When a gallium interstitial in wurtzite gallium nitride (charge +3, atom: Ga with 6 N at 1.95 to 2.49 Å and 6 Ga at 2.41 to 2.58 Å, part of the defect) is calculated with PBEsol ΔSCF on r2SCAN geometries (remark: such values missed their lab check, which had only other elements), the core-level Ga 2p binding-energy shift (relative to the perfect crystal) is 2.69 eV.
When a Ga atom (neighbours O at 1.94, 1.95, 1.95 and 2.05 Å; H at 1.62 Å; nearest metal Ga at 2.93 Å; 1.62 Å from the defect) at an O vacancy holding one H (charge -1; as H on metal; the missing O was bonded to 3 Ga; nearest metals Ga at 1.6 Å, Ga at 1.9 Å, Ga at 2.4 Å, Ga at 3.2 Å and Ga at 3.5 Å) in amorphous Ga2O3 is calculated with HSE06 ΔSCF on r2SCAN geometries (remark: not checked against measurements; a learned potential made the glass; metals trap two of the electrons, and in HSE06 such forms are almost never as stable as charge +1; without the cell's charged background, about 0.2 eV higher per unit of positive charge), the core-level Ga 2p binding-energy shift (relative to its element's mean in the defect-free film) is 0.16 eV.